| Compound | Space group | System | Theory | Result | observed |
|---|---|---|---|---|---|
| O3ScY | Imma | at 5 GPa | HSE06 | calculated band gap 5.34 eV | O3ScY (phase not stated): band gap 5.8 eV (film, co-sputtered on Ge) |
| TaZrCN | Pmm2 | - | HSE06 | frequency of the lowest Γ-point optical mode (negative values denote imaginary frequencies) 150.1 cm-1 | - |